DFT results

Formula & Space group & Functional & Width of the hyperbolic region [eV] & Absorptive part ε$_{2}$ of the interband dielectric function averaged from 800 to 2500 nm \\
\hline
CaPdCuGa & R3m & r2SCAN & 0.00 & 9.3 \\
Ca$_{3}$Pd$_{4}$Si$_{4}$ & Immm & r2SCAN & 0.00 & 36 \\